DFT results

According to RPBE ΔSCF on r²SCAN+rVV10 geometries, a surface N atom (bonded to 3 Ti, and to Ti of the adsorbate; 0.1 Å above the adsorbate-free surface's top heavy atom) beside the adsorbed product of the step N-H* + Ti(OiPr)4 → N-Ti(OiPr)3* + iPrOH on TiN(111) slab capped by a complete layer of NH in place of the next N plane (at a coverage of 1.08/nm²) (remark: its lab check passed, but had no case like this; an idealized termination; the product may have lower forms; the hole is probably overscreened in this small cell) has a N 1s BE (vs. E<sub>F</sub>, one-point calibration to experiment) of 396.23 eV and a N 1s binding energy shift relative to the substrate peak of -0.99 eV. At the r²SCAN ΔSCF on r²SCAN+rVV10 geometries level, an N atom (bonded to 2 C and Si, and to Zr of the surface) of intact adsorbed SiH2(NEt2)2 on bare monoclinic ZrO2(-111) (coverage 0.75 per nm²) (remark: its lab check passed, but had no case like this) shows a binding energy E<sub>b</sub> of the nitrogen 1s level with respect to the vacuum level of the surface without adsorbates (calibrated to one measured line) of 403.56 eV. At the RPBE ΔSCF on r²SCAN+rVV10 geometries level, an N atom (in NH2; bonded to 2 H, and to 2 W of the surface; one of 2 alike) of the adsorbed product of the step N2H4 → NH2* + NH2* (N2H4 dissociates at its N-N bond) on pristine tungsten (110) substrate (at a coverage of 0.88/nm²) (remark: its lab check passed, but had no case like this; the product may have lower forms) shows a N 1s BE (vs. E<sub>F</sub>, one-point calibration to experiment) of 398.31 eV. According to HSE06 ΔSCF on r²SCAN+rVV10 geometries, an N atom (bonded to 2 C and Si) of intact adsorbed SiMe2(NMe2)2 on F-terminated monoclinic HfO<sub>2</sub>(001) (7.6 bridging F/nm²) (at a coverage of 0.95/nm²) (remark: its lab check passed, but had no case like this; one of several forms of this termination; the surface is metastable, as it has a lower form) has a binding energy E<sub>b</sub> of the nitrogen 1s level with respect to the vacuum level of the surface without adsorbates (calibrated to one measured line) of 404.16 eV. According to r²SCAN ΔSCF on r²SCAN+rVV10 geometries, a surface N atom (bonded to 3 Al, and to C of the adsorbate; level with the adsorbate-free surface's top heavy atom; one of 2 alike) beside reacted hexafluoroacetylacetone (enol) (split into C5H2F5O2 (on Al and N) and F (on Al)) on bare AlN(10-10) surface (at a coverage of 1.08/nm²) (remark: its lab check passed, but had no case like this; other products may be lower) has a binding energy E<sub>b</sub> of the nitrogen 1s level with respect to the vacuum level of the surface without adsorbates (calibrated to one measured line) of 402.57 eV, a N 1s binding energy shift relative to the substrate peak of 1.46 eV, an initial-state term of ΔE<sub>B</sub>(N 1s) relative to the substrate line of 1.02 eV and a relaxation contribution to the N 1s chemical shift with respect to the substrate peak of 0.44 eV. At the r²SCAN ΔSCF on r²SCAN+rVV10 geometries level, a surface N atom (bonded to H and 3 Ga; level with the adsorbate-free surface's top heavy atom) beside the adsorbed product of the step NH3 → NH2* + H* (NH3 dissociates at a bond to H) on bare GaN(10-10) surface (at a coverage of 1.01/nm²) (remark: its lab check passed, but had no case like this; the product may have lower forms) shows a binding energy E<sub>b</sub> of the nitrogen 1s level with respect to the vacuum level of the surface without adsorbates (calibrated to one measured line) of 402.89 eV, a N 1s binding energy shift relative to the substrate peak of 1.10 eV, an initial-state term of ΔE<sub>B</sub>(N 1s) relative to the substrate line of 0.39 eV and a relaxation contribution to the N 1s chemical shift with respect to the substrate peak of 0.71 eV. At the PBEsol ΔSCF on r²SCAN+rVV10 geometries level, an N atom (bonded to 2 C and Hf, and to Al of the surface) of intact adsorbed Hf(NEtMe)4 on amorphous Al<sub>2</sub>O<sub>3</sub> surface with OH at an areal density of 7.2 nm⁻² (at a coverage of 0.45/nm²) (remark: its lab check passed, but had no case like this; one small patch, and a learned potential made the glass; the surface is metastable, as it has a lower form; at best metastable, as a reacted form is lower) shows a binding energy E<sub>b</sub> of the nitrogen 1s level with respect to the vacuum level of the surface without adsorbates (calibrated to one measured line) of 403.43 eV. According to r²SCAN ΔSCF on r²SCAN+rVV10 geometries, a surface N atom (bonded to N and 2 Si; 0.1 Å below the adsorbate-free surface's top heavy atom; one of 2 alike) beside intact adsorbed O3 on bare (10-10)-oriented β-Si<sub>3</sub>N<sub>4</sub> surface (at a coverage of 0.76/nm²) (remark: its lab check passed, but had no case like this; a bond of the surface opens; less sure, as electrons probably drifted into a level that the hole pulls down) has a binding energy E<sub>b</sub> of the nitrogen 1s level with respect to the vacuum level of the surface without adsorbates (calibrated to one measured line) of 404.07 eV, a N 1s binding energy shift relative to the substrate peak of 0.55 eV and a relaxation contribution to the N 1s chemical shift with respect to the substrate peak of -0.23 eV. At the r²SCAN ΔSCF on r²SCAN+rVV10 geometries level, a surface N atom (bonded to 5 Ta, and to Si of the adsorbate; 0.6 Å below the adsorbate-free surface's top heavy atom) beside intact adsorbed SiH3(NiPr2) on distorted cubic TaN(100) without adsorbates (at a coverage of 0.65/nm²) (remark: its lab check passed, but had no case like this; the thin slab distorts; the surface is metastable, as it has a lower form; the slab is probably too thin, so it may be 0.4 eV off; at best metastable, as a reacted form is lower) shows a N 1s BE (vs. E<sub>F</sub>, one-point calibration to experiment) of 397.85 eV, a N 1s binding energy shift relative to the substrate peak of -0.58 eV, an initial-state term of ΔE<sub>B</sub>(N 1s) relative to the substrate line of -0.84 eV and a relaxation contribution to the N 1s chemical shift with respect to the substrate peak of 0.26 eV. At the PBEsol ΔSCF on r²SCAN+rVV10 geometries level, an N atom (in C6H17HfN2S; bonded to 2 C and Hf; one of 2 alike) of the adsorbed product of the step O-Hf(NEtMe)3* + H2S → O-Hf(NEtMe)2(SH)* + HNEtMe (earlier: Hf(NEtMe)4 binds at O-H and loses NEtMe as HNEtMe) on α-cristobalite SiO<sub>2</sub> (101) with silanol number α<sub>OH</sub> = 4.9 nm⁻² (single silanols) (at a coverage of 0.61/nm²) (remark: its lab check passed, but had no case like this; the product may have lower forms) shows a binding energy E<sub>b</sub> of the nitrogen 1s level with respect to the vacuum level of the surface without adsorbates (calibrated to one measured line) of 402.96 eV. At the RPBE ΔSCF on r²SCAN+rVV10 geometries level, an N atom (in C4H12N2Ti; bonded to 2 C and Ti) of the adsorbed product of the step Ti(NMe2)3* → Ti(NMe2)2* + NMe2* (earlier: Ti(NMe2)4 dissociates at its bond to NMe2) on pristine iridium (111) substrate (at a coverage of 0.98/nm²) (remark: its lab check passed, but had no case like this; the product may have lower forms) shows a N 1s BE (vs. E<sub>F</sub>, one-point calibration to experiment) of 397.64 eV. At the r²SCAN ΔSCF on r²SCAN+rVV10 geometries level, an N atom (in H3N2; bonded to H and N, and to 2 Zn of the surface) of the adsorbed product of the step OH* + N2H4 → NHNH2* + H2O on hydroxylated wurtzite ZnO(0001), with 5.6 bridging OH per nm² (coverage 0.92 per nm²) (remark: the slab has an unscreened polarization field; the slab's own field lowers the top's lines by roughly 0.2 eV against the substrate's; the product may have lower forms) shows a binding energy E<sub>b</sub> of the nitrogen 1s level with respect to the vacuum level of the surface without adsorbates (calibrated to one measured line) of 402.11 eV.